Relaxed structures from a DFT study of these cases, among others:
- the reaction HF(g) → HF(surface, split or whole) on GaN(0001), with OH on three in four of the top Ga atoms and H2O on the rest, after adsorbing 1.0 HF per nm²
- the removal of one surface atom as NH3(g) on GaN(0001), with OH on three in four of the top Ga atoms and H2O on the rest, after adsorbing 1.0 HF per nm²
- the reaction HF(g) → HF(surface, split or whole) on GaN(0001), with OH on three in four of the top Ga atoms and H2O on the rest, after adsorbing 1.9 HF per nm²
- the removal of one surface atom as NH3(g) on GaN(0001), with OH on three in four of the top Ga atoms and H2O on the rest, after adsorbing 1.9 HF per nm²
- the reaction HF(g) → HF(surface, split or whole) on GaN(0001), with OH on three in four of the top Ga atoms and H2O on the rest, after adsorbing 3.8 HF per nm²
- the removal of one surface atom as GaF3(g) on GaN(0001), with OH on three in four of the top Ga atoms and H2O on the rest, after adsorbing 3.8 HF per nm²
- the removal of one surface atom as NH3(g) on GaN(0001), with OH on three in four of the top Ga atoms and H2O on the rest, after adsorbing 3.8 HF per nm²
- the reaction HF(g) → HF(surface, split or whole) on GaN(0001), with OH on three in four of the top Ga atoms and H2O on the rest, after adsorbing 5.7 HF per nm²

They can include metastable forms and reference structures, such as a clean host or a free molecule. Learned potentials proposed many of the starting structures, and made any amorphous part.

The surface at one coverage (F6Ga48H30N48O12), relaxed in r2SCAN+rVV10 with the first 57 atoms held:
144
Lattice="11.0056 0 0 -5.5028 9.5311 0 0 0 31" pbc="T T F"
H 1.828 0.011 2
H -0.904 1.588 2.001
H 1.827 3.166 2.001
H 7.331 3.188 2
H 4.599 4.765 2.001
H 7.33 6.343 2
H 1.828 6.365 2.001
H -0.904 7.942 2.001
H 1.828 9.52 2.001
N 7.339 0.003 3.021
N 4.586 1.588 2.954
N 10.085 1.588 3.021
N 1.836 3.18 3.021
N 7.339 3.174 3.02
N -0.917 4.766 2.954
N 4.582 4.765 3.021
N -3.667 6.357 3.02
N 1.836 6.351 3.021
N -0.921 7.942 3.021
N 4.586 7.943 2.954
N -3.667 9.528 3.02
Ga 3.708 0.068 3.604
Ga 0.917 1.588 3.64
Ga 6.341 1.589 3.604
Ga 3.708 3.109 3.604
Ga -1.795 3.245 3.604
Ga 0.839 4.766 3.604
Ga 6.42 4.765 3.64
Ga -1.795 6.286 3.604
Ga 3.708 6.422 3.604
Ga 0.917 7.943 3.641
Ga 6.342 7.943 3.604
Ga 3.708 9.463 3.603
N 3.668 0 5.56
N 9.171 0 5.56
N 0.917 1.589 5.56
N 6.42 1.589 5.56
N -1.834 3.177 5.56
N 3.668 3.177 5.56
N 0.917 4.766 5.56
N 6.42 4.766 5.56
N -1.834 6.354 5.56
N 3.668 6.354 5.56
N -4.586 7.943 5.56
N 0.917 7.943 5.56
Ga 1.834 0 6.198
Ga 7.337 0 6.198
Ga -0.917 1.589 6.198
Ga 4.586 1.589 6.198
Ga 1.834 3.177 6.198
Ga 7.337 3.177 6.198
Ga -0.917 4.766 6.198
Ga 4.586 4.766 6.198
Ga -3.669 6.354 6.198
Ga 1.834 6.354 6.198
Ga -0.917 7.943 6.198
Ga 4.586 7.943 6.198
N 1.839 0.014 8.133
N -0.914 1.586 8.146
N 4.576 1.585 8.149
N 1.837 3.167 8.145
N 7.335 3.174 8.144
N -0.911 4.761 8.138
N 4.587 4.76 8.138
N -3.667 6.361 8.138
N 1.831 6.355 8.136
N -0.924 7.945 8.147
N 4.591 7.951 8.137
N 1.829 9.527 8.142
Ga 6.426 4.778 8.749
Ga 9.168 0.001 8.787
Ga 0.92 1.585 8.821
Ga 6.403 1.58 8.795
Ga -1.826 3.179 8.781
Ga 3.664 3.171 8.807
Ga 0.923 4.753 8.793
Ga -1.833 6.351 8.803
Ga 3.672 6.36 8.754
Ga 0.902 7.939 8.771
Ga -4.569 7.957 8.768
Ga -1.841 9.526 8.804
O -1.826 6.282 10.631
N 3.629 0.032 10.749
N 6.395 1.577 10.738
N -1.826 3.189 10.742
N 0.929 4.75 10.734
N 6.389 4.706 10.696
N 3.682 6.364 10.692
N 1.016 7.935 10.711
N -4.608 8.059 10.686
N 3.667 9.526 10.742
N 0.893 1.597 10.757
N 3.673 3.196 10.758
H 6.964 5.474 11.044
H -4.028 7.313 11.072
H 0.087 7.855 11.125
H -1.506 8.671 11.081
Ga 7.357 3.146 11.286
Ga -0.936 4.835 11.295
Ga 4.569 4.788 11.323
Ga 1.865 6.309 11.32
Ga 4.595 7.936 11.329
Ga 7.35 0.025 11.378
Ga -0.921 1.594 11.358
Ga 4.526 1.604 11.495
Ga 1.839 3.129 11.469
Ga 1.831 0.081 11.572
F 2.767 1.6 12.658
F 7.211 3.348 13.096
F -0.856 4.946 13.1
O 7.312 0.144 13.232
F 10.059 1.515 13.152
O 4.374 5.029 13.153
O 1.982 6.526 13.177
O 4.646 7.761 13.194
O -3.976 8.824 13.215
O 5.2 1.739 13.297
H 6.05 2.234 13.296
O 1.398 3.603 13.262
H 0.599 4.142 13.447
H 1.197 7.053 13.493
O -0.243 8.021 13.509
H 5.526 8.161 13.477
H 4.608 4.299 13.738
H 2.526 9.217 13.705
H -1.049 7.572 13.792
H -3.551 9.321 13.926
H 1.882 3.235 14.108
Ga 3.574 6.551 14.232
Ga 5.505 0.136 14.293
H 9.202 1.939 14.735
H 8.174 3.029 14.761
F 3.895 0.346 15.166
H 3.183 2.084 15.217
F 2.921 7.973 15.245
O 8.55 2.345 15.331
O 2.633 2.884 15.304
H 3.185 3.658 15.542
O 3.817 5.395 15.626
H 7.294 1.187 15.75
N 6.628 0.392 15.89
H 1.721 9.094 15.994
H 3.611 5.832 16.457
H 6.078 0.537 16.729

The surface at one coverage (F6Ga48H30N48O12), relaxed in r2SCAN+rVV10 with the first 57 atoms held:
144
Lattice="11.0056 0 0 -5.5028 9.5311 0 0 0 31" pbc="T T F"
H 1.828 0.011 2
H -0.904 1.588 2.001
H 1.827 3.166 2.001
H 7.331 3.188 2
H 4.599 4.765 2.001
H 7.33 6.343 2
H 1.828 6.365 2.001
H -0.904 7.942 2.001
H 1.828 9.52 2.001
N 7.339 0.003 3.021
N 4.586 1.588 2.954
N 10.085 1.588 3.021
N 1.836 3.18 3.021
N 7.339 3.174 3.02
N -0.917 4.766 2.954
N 4.582 4.765 3.021
N -3.667 6.357 3.02
N 1.836 6.351 3.021
N -0.921 7.942 3.021
N 4.586 7.943 2.954
N -3.667 9.528 3.02
Ga 3.708 0.068 3.604
Ga 0.917 1.588 3.64
Ga 6.341 1.589 3.604
Ga 3.708 3.109 3.604
Ga -1.795 3.245 3.604
Ga 0.839 4.766 3.604
Ga 6.42 4.765 3.64
Ga -1.795 6.286 3.604
Ga 3.708 6.422 3.604
Ga 0.917 7.943 3.641
Ga 6.342 7.943 3.604
Ga 3.708 9.463 3.603
N 3.668 0 5.56
N 9.171 0 5.56
N 0.917 1.589 5.56
N 6.42 1.589 5.56
N -1.834 3.177 5.56
N 3.668 3.177 5.56
N 0.917 4.766 5.56
N 6.42 4.766 5.56
N -1.834 6.354 5.56
N 3.668 6.354 5.56
N -4.586 7.943 5.56
N 0.917 7.943 5.56
Ga 1.834 0 6.198
Ga 7.337 0 6.198
Ga -0.917 1.589 6.198
Ga 4.586 1.589 6.198
Ga 1.834 3.177 6.198
Ga 7.337 3.177 6.198
Ga -0.917 4.766 6.198
Ga 4.586 4.766 6.198
Ga -3.669 6.354 6.198
Ga 1.834 6.354 6.198
Ga -0.917 7.943 6.198
Ga 4.586 7.943 6.198
N 1.831 0.003 8.134
N -0.914 1.588 8.139
N 1.834 3.18 8.145
N 7.331 3.173 8.134
N -0.915 4.767 8.126
N 4.593 4.756 8.145
N -3.665 6.352 8.139
N 1.834 6.357 8.142
N 4.583 7.947 8.141
N 1.83 9.517 8.144
N 4.576 1.59 8.152
N -0.905 7.955 8.152
Ga 9.165 0.006 8.789
Ga 0.92 1.592 8.793
Ga 6.418 1.577 8.779
Ga -1.833 3.186 8.767
Ga 3.659 3.177 8.813
Ga 0.909 4.77 8.793
Ga 6.433 4.771 8.778
Ga 3.673 6.348 8.773
Ga -1.827 6.362 8.793
Ga -4.581 7.935 8.76
Ga 0.919 7.933 8.811
Ga -1.842 9.527 8.782
O -1.756 6.351 10.608
N 9.164 0.018 10.739
N 3.588 0.069 10.738
N 0.907 1.607 10.731
N 6.421 1.561 10.714
N -1.832 3.202 10.7
N 6.388 4.665 10.717
N 0.894 4.778 10.732
N 3.692 6.337 10.707
N 6.368 8.014 10.687
N 3.643 3.169 10.779
N 1.041 7.915 10.787
H -4.093 7.267 11.123
H 0.081 7.808 11.12
H -1.546 8.713 11.086
H 6.904 5.433 11.154
Ga -0.922 1.623 11.332
Ga 7.371 3.124 11.339
Ga -0.971 4.85 11.296
Ga 4.556 7.938 11.33
Ga 1.761 0.041 11.425
Ga 7.356 0.032 11.443
Ga 4.61 1.595 11.379
Ga 1.791 3.19 11.414
Ga 4.576 4.758 11.383
Ga 1.891 6.278 11.407
F -0.868 1.766 13.113
F -1.264 4.957 13.065
O 4.885 1.529 13.188
O 7.307 3.09 13.181
O 1.611 3.326 13.238
O 4.588 4.932 13.207
O 2.131 6.048 13.238
O -3.662 6.532 13.173
O 4.29 7.913 13.162
O -3.898 9.3 13.217
O 7.256 0.197 13.281
H -2.85 6.034 13.362
H -3.684 8.356 13.379
H 0.737 2.985 13.491
H 1.81 5.144 13.47
H 8.169 3.227 13.608
H 4.946 8.444 13.645
H 5.142 4.326 13.743
H 4.071 1.523 13.796
H 2.488 9.318 13.766
H 6.72 6.38 13.924
H 2.325 0.775 14.345
Ga 6.437 1.762 14.404
Ga 3.792 6.373 14.371
H 2.502 2.275 14.656
O 2.916 1.412 14.825
F 5.427 3.202 15.144
F 5.492 6.551 15.072
F 7.922 1.866 15.408
F 2.846 7.456 15.454
H 0.455 8.997 15.526
H 4.173 4.142 15.591
O 3.407 4.776 15.61
N 5.651 0.414 15.731
H 4.635 0.458 15.78
H 3.334 5.127 16.504
H 6.042 0.668 16.633

The surface at one coverage (F8Ga48H32N48O12), relaxed in r2SCAN+rVV10 with the first 57 atoms held:
148
Lattice="11.0056 0 0 -5.5028 9.5311 0 0 0 31" pbc="T T F"
H 1.828 0.011 2
H -0.904 1.588 2.001
H 1.827 3.166 2.001
H 7.331 3.188 2
H 4.599 4.765 2.001
H 7.33 6.343 2
H 1.828 6.365 2.001
H -0.904 7.942 2.001
H 1.828 9.52 2.001
N 7.339 0.003 3.021
N 4.586 1.588 2.954
N 10.085 1.588 3.021
N 1.836 3.18 3.021
N 7.339 3.174 3.02
N -0.917 4.766 2.954
N 4.582 4.765 3.021
N -3.667 6.357 3.02
N 1.836 6.351 3.021
N -0.921 7.942 3.021
N 4.586 7.943 2.954
N -3.667 9.528 3.02
Ga 3.708 0.068 3.604
Ga 0.917 1.588 3.64
Ga 6.341 1.589 3.604
Ga 3.708 3.109 3.604
Ga -1.795 3.245 3.604
Ga 0.839 4.766 3.604
Ga 6.42 4.765 3.64
Ga -1.795 6.286 3.604
Ga 3.708 6.422 3.604
Ga 0.917 7.943 3.641
Ga 6.342 7.943 3.604
Ga 3.708 9.463 3.603
N 3.668 0 5.56
N 9.171 0 5.56
N 0.917 1.589 5.56
N 6.42 1.589 5.56
N -1.834 3.177 5.56
N 3.668 3.177 5.56
N 0.917 4.766 5.56
N 6.42 4.766 5.56
N -1.834 6.354 5.56
N 3.668 6.354 5.56
N -4.586 7.943 5.56
N 0.917 7.943 5.56
Ga 1.834 0 6.198
Ga 7.337 0 6.198
Ga -0.917 1.589 6.198
Ga 4.586 1.589 6.198
Ga 1.834 3.177 6.198
Ga 7.337 3.177 6.198
Ga -0.917 4.766 6.198
Ga 4.586 4.766 6.198
Ga -3.669 6.354 6.198
Ga 1.834 6.354 6.198
Ga -0.917 7.943 6.198
Ga 4.586 7.943 6.198
N 1.83 0.004 8.131
N 7.339 -0.001 8.148
N 4.592 1.586 8.133
N 10.079 1.584 8.135
N 1.823 3.174 8.128
N 7.335 3.175 8.138
N -0.918 4.763 8.139
N 7.337 6.345 8.147
N 1.84 6.37 8.15
N -0.907 7.944 8.14
N 4.584 7.939 8.149
N 4.59 4.773 8.153
Ga 3.666 3.178 8.735
Ga 3.665 0.001 8.768
Ga 9.172 -0.001 8.815
Ga 0.898 1.583 8.787
Ga 6.428 1.588 8.805
Ga 9.168 3.169 8.798
Ga 6.42 4.748 8.795
Ga 0.921 4.775 8.768
Ga -1.824 6.356 8.772
Ga 3.673 6.355 8.805
Ga -4.586 7.947 8.776
Ga 0.921 7.958 8.823
N 3.579 3.056 10.643
N 0.871 1.573 10.714
N 6.405 1.588 10.745
N -1.82 3.186 10.729
N 6.559 4.738 10.728
N 0.924 4.778 10.707
N -1.805 6.364 10.73
N -4.565 7.956 10.716
N -1.852 9.517 10.708
N 3.611 6.458 10.764
N 0.905 7.977 10.775
N 3.68 9.52 10.755
H 4.009 3.818 11.172
H 5.658 4.729 11.208
Ga 4.58 1.553 11.307
Ga 1.769 3.154 11.306
Ga -0.907 4.757 11.302
H 4.025 5.664 11.257
Ga -3.636 6.392 11.3
Ga -0.923 7.959 11.343
Ga 1.819 0.036 11.359
Ga 1.774 6.362 11.415
Ga 4.624 7.981 11.405
Ga 7.376 0.048 11.477
Ga 10.034 1.594 11.469
Ga 7.402 3.088 11.516
F 8.225 1.63 12.621
F 4.298 4.506 12.779
O 4.564 1.832 13.13
O 1.963 3.246 13.129
F -0.935 4.627 13.104
F 7.343 6.325 13.114
F -0.311 1.614 13.182
O 1.59 6.52 13.225
O 4.847 8.051 13.229
O -1.3 8.184 13.217
O -3.526 9.339 13.205
O 7.116 3.781 13.316
H -2.242 8.635 13.321
O 1.642 9.037 13.313
H 7.111 4.768 13.36
H 1.633 8.026 13.45
H 5.704 8.483 13.412
H 1.224 2.841 13.61
H 4.686 1.072 13.712
H 2.043 0.61 13.753
H 1.985 5.831 13.79
H 6.375 3.481 13.928
H -1.267 7.438 13.891
H 2.291 9.457 13.978
Ga 3.653 3.318 14.196
H 9.451 0.999 14.437
H -1.261 5.53 14.385
H 4.698 7.159 14.354
O 8.815 0.528 15.007
F 5.321 3.505 15.044
F 2.96 4.857 15.043
O -1.49 6.262 15.005
F 2.922 1.97 15.173
H 3.958 5.903 15.206
O 4.626 6.672 15.277
H 3.826 9.364 15.432
H 5.547 6.291 15.547
H -3.351 5.817 15.63
H -0.813 6.244 15.69
H 6.587 4.69 15.88
O 6.796 5.623 16.042

The surface at one coverage (F8Ga48H32N48O12), relaxed in r2SCAN+rVV10 with the first 57 atoms held:
148
Lattice="11.0056 0 0 -5.5028 9.5311 0 0 0 31" pbc="T T F"
H 1.828 0.011 2
H -0.904 1.588 2.001
H 1.827 3.166 2.001
H 7.331 3.188 2
H 4.599 4.765 2.001
H 7.33 6.343 2
H 1.828 6.365 2.001
H -0.904 7.942 2.001
H 1.828 9.52 2.001
N 7.339 0.003 3.021
N 4.586 1.588 2.954
N 10.085 1.588 3.021
N 1.836 3.18 3.021
N 7.339 3.174 3.02
N -0.917 4.766 2.954
N 4.582 4.765 3.021
N -3.667 6.357 3.02
N 1.836 6.351 3.021
N -0.921 7.942 3.021
N 4.586 7.943 2.954
N -3.667 9.528 3.02
Ga 3.708 0.068 3.604
Ga 0.917 1.588 3.64
Ga 6.341 1.589 3.604
Ga 3.708 3.109 3.604
Ga -1.795 3.245 3.604
Ga 0.839 4.766 3.604
Ga 6.42 4.765 3.64
Ga -1.795 6.286 3.604
Ga 3.708 6.422 3.604
Ga 0.917 7.943 3.641
Ga 6.342 7.943 3.604
Ga 3.708 9.463 3.603
N 3.668 0 5.56
N 9.171 0 5.56
N 0.917 1.589 5.56
N 6.42 1.589 5.56
N -1.834 3.177 5.56
N 3.668 3.177 5.56
N 0.917 4.766 5.56
N 6.42 4.766 5.56
N -1.834 6.354 5.56
N 3.668 6.354 5.56
N -4.586 7.943 5.56
N 0.917 7.943 5.56
Ga 1.834 0 6.198
Ga 7.337 0 6.198
Ga -0.917 1.589 6.198
Ga 4.586 1.589 6.198
Ga 1.834 3.177 6.198
Ga 7.337 3.177 6.198
Ga -0.917 4.766 6.198
Ga 4.586 4.766 6.198
Ga -3.669 6.354 6.198
Ga 1.834 6.354 6.198
Ga -0.917 7.943 6.198
Ga 4.586 7.943 6.198
N 1.832 0.011 8.137
N 10.087 1.588 8.148
N 1.845 3.182 8.142
N 7.339 3.173 8.141
N -0.914 4.758 8.126
N 4.591 4.754 8.142
N 1.837 6.362 8.133
N 7.329 6.353 8.139
N -0.921 7.944 8.143
N 4.588 7.948 8.142
N 1.831 9.525 8.143
N 4.579 1.586 8.155
Ga 0.919 1.605 8.782
Ga 6.415 1.583 8.788
Ga -1.83 3.187 8.791
Ga 3.671 3.175 8.823
Ga 0.915 4.773 8.774
Ga 6.429 4.766 8.779
Ga -1.838 6.348 8.795
Ga 3.678 6.35 8.769
Ga -4.577 7.943 8.764
Ga 0.901 7.937 8.784
Ga -1.837 9.518 8.79
Ga 3.663 9.529 8.794
O -1.837 6.272 10.599
N 3.589 0.084 10.731
N 0.906 1.647 10.723
N 6.412 1.566 10.734
N 6.375 4.646 10.708
N 0.907 4.792 10.706
N 3.699 6.347 10.703
N 1.026 7.934 10.717
N -4.628 8.057 10.698
N 9.169 0.009 10.757
N -1.825 3.198 10.752
N 3.661 3.18 10.798
H 6.891 5.417 11.144
H -4.1 7.298 11.144
H 0.115 7.883 11.2
H -1.526 8.796 11.229
Ga 1.786 0.077 11.347
Ga -0.919 1.617 11.336
Ga -0.954 4.861 11.312
Ga 1.872 6.321 11.325
Ga 7.341 0.008 11.387
Ga 4.596 1.598 11.414
Ga 7.357 3.131 11.353
Ga 1.807 3.23 11.398
Ga 4.584 4.776 11.405
Ga 4.57 7.935 11.367
F 6.965 6.321 12.715
O -0.84 8.139 12.842
F -0.772 1.466 13.137
F -0.78 5.053 13.092
F 2.079 6.374 13.122
H -1.045 7.228 13.091
O 1.526 0.212 13.238
O 4.731 1.316 13.229
F 7.435 3.06 13.152
O 1.757 3.389 13.224
O 4.686 4.939 13.248
O 4.739 7.832 13.21
O 1.709 9.482 13.245
H 0.691 0.723 13.403
H 0.982 3.912 13.48
H 3.802 5.022 13.638
H 7.543 0.767 13.655
H 3.899 7.897 13.686
H -4.024 8.901 13.827
H 4.151 1.816 13.857
Ga 5.832 6.41 14.184
Ga -0.108 9.212 14.193
H 7.299 4.411 14.313
H 2.54 2.756 14.527
H 1.199 7.02 14.576
F -4.037 7.84 14.801
O 6.922 4.979 15.014
O 3.155 2.265 15.132
N 0.7 7.629 15.23
H -2.516 8.572 15.187
O -1.769 9.167 15.408
H 3.364 0.548 15.452
F 6.116 0.829 15.488
H 6.356 4.36 15.55
F 4.603 6.437 15.495
H 3.733 2.889 15.606
H 0.004 7.079 15.722
H 1.362 7.98 15.915
H 5.776 2.268 16.018
O 5.471 3.171 16.309
H 5.563 3.192 17.265

The surface at one coverage (F8Ga48H32N48O12), relaxed in r2SCAN+rVV10 with the first 57 atoms held:
148
Lattice="11.0056 0 0 -5.5028 9.5311 0 0 0 31" pbc="T T F"
H 1.828 0.011 2
H -0.904 1.588 2.001
H 1.827 3.166 2.001
H 7.331 3.188 2
H 4.599 4.765 2.001
H 7.33 6.343 2
H 1.828 6.365 2.001
H -0.904 7.942 2.001
H 1.828 9.52 2.001
N 7.339 0.003 3.021
N 4.586 1.588 2.954
N 10.085 1.588 3.021
N 1.836 3.18 3.021
N 7.339 3.174 3.02
N -0.917 4.766 2.954
N 4.582 4.765 3.021
N -3.667 6.357 3.02
N 1.836 6.351 3.021
N -0.921 7.942 3.021
N 4.586 7.943 2.954
N -3.667 9.528 3.02
Ga 3.708 0.068 3.604
Ga 0.917 1.588 3.64
Ga 6.341 1.589 3.604
Ga 3.708 3.109 3.604
Ga -1.795 3.245 3.604
Ga 0.839 4.766 3.604
Ga 6.42 4.765 3.64
Ga -1.795 6.286 3.604
Ga 3.708 6.422 3.604
Ga 0.917 7.943 3.641
Ga 6.342 7.943 3.604
Ga 3.708 9.463 3.603
N 3.668 0 5.56
N 9.171 0 5.56
N 0.917 1.589 5.56
N 6.42 1.589 5.56
N -1.834 3.177 5.56
N 3.668 3.177 5.56
N 0.917 4.766 5.56
N 6.42 4.766 5.56
N -1.834 6.354 5.56
N 3.668 6.354 5.56
N -4.586 7.943 5.56
N 0.917 7.943 5.56
Ga 1.834 0 6.198
Ga 7.337 0 6.198
Ga -0.917 1.589 6.198
Ga 4.586 1.589 6.198
Ga 1.834 3.177 6.198
Ga 7.337 3.177 6.198
Ga -0.917 4.766 6.198
Ga 4.586 4.766 6.198
Ga -3.669 6.354 6.198
Ga 1.834 6.354 6.198
Ga -0.917 7.943 6.198
Ga 4.586 7.943 6.198
N 1.835 0.015 8.133
N 10.083 1.587 8.141
N 7.335 3.167 8.132
N -0.91 4.761 8.14
N 4.589 4.757 8.136
N 1.835 6.352 8.141
N 7.332 6.36 8.128
N 4.59 7.949 8.141
N 1.83 9.518 8.142
N 4.581 1.583 8.151
N 1.835 3.187 8.153
N -0.914 7.947 8.155
Ga 6.432 4.768 8.744
Ga 0.91 1.598 8.785
Ga 6.418 1.574 8.79
Ga 3.671 3.172 8.802
Ga 9.168 3.18 8.786
Ga 0.913 4.776 8.814
Ga -1.84 6.355 8.789
Ga 3.675 6.354 8.769
Ga 0.914 7.93 8.802
Ga -4.573 7.951 8.757
Ga -1.841 9.524 8.799
Ga 3.661 9.53 8.795
O -1.888 6.274 10.602
N 3.584 0.097 10.743
N 0.887 1.637 10.717
N 6.421 1.557 10.732
N 9.162 3.188 10.736
N 6.408 4.682 10.67
N 3.71 6.351 10.699
N 1.066 7.908 10.736
N -4.589 8.043 10.695
N 3.677 9.528 10.747
N 3.675 3.186 10.765
N 0.896 4.796 10.791
H 6.991 5.449 11.011
H -3.998 7.289 11.051
H 0.15 7.868 11.195
H -1.517 8.796 11.19
Ga 4.603 4.781 11.339
Ga -0.993 4.852 11.299
Ga 4.596 7.935 11.343
Ga 7.36 0.001 11.422
Ga 1.777 0.092 11.43
Ga -0.93 1.612 11.355
Ga 4.604 1.6 11.411
Ga 7.35 3.133 11.352
Ga 1.82 3.196 11.368
Ga 1.917 6.316 11.429
F -0.61 8.25 12.791
F 9.934 1.526 13.135
F 1.781 2.996 13.149
F 7.041 3.287 13.112
F -1.298 4.949 13.074
O 1.505 0.015 13.241
O 4.703 4.882 13.174
O 2.325 6.224 13.232
O 4.668 7.788 13.179
O 4.646 1.409 13.253
O 1.672 9.512 13.264
H 1.147 0.867 13.535
H 5.511 4.485 13.543
H 5.393 8.32 13.559
H 4.93 2.205 13.729
H 7.846 0.48 13.751
H 1.638 5.768 13.798
H -2.343 6.021 14.219
Ga -0.118 9.322 14.248
H -0.126 4.68 14.286
Ga 4.029 6.342 14.349
H -2.643 9.409 14.333
O 0.643 4.939 14.824
H 1.214 4.161 14.856
H -3.621 6.447 15.025
O -2.648 6.551 14.971
H -2.196 8.089 15.001
O -1.963 9.069 14.963
F 5.701 6.247 15.167
H 0.156 6.912 15.286
F 5.994 0.968 15.54
F 3.228 7.46 15.544
N 0.516 7.848 15.457
H 1.546 7.773 15.456
O 5.461 3.425 15.594
O 3.348 4.833 15.555
H 5.741 2.48 15.702
H 6.228 3.996 15.707
H 4.126 4.203 15.681
H 3.183 5.267 16.401
H 0.239 8.117 16.397
